Task: estimate the r2SCAN+rVV10 result for adsorbed NH₂ on fluorinated monoclinic-phase ZrO₂(001) with a bridging F density of 7.5 nm⁻² (adsorbed as the whole molecule, 0.93 per square nanometre).
Answer: shortest N-Zr bond length between adsorbate and surface 2.35 angstrom, min. d(H···O), H-bond with the adsorbed molecule's N-H as the donor 2.21 angstrom and largest change in d(N–H) from the free to the adsorbed molecule -0.006 angstrom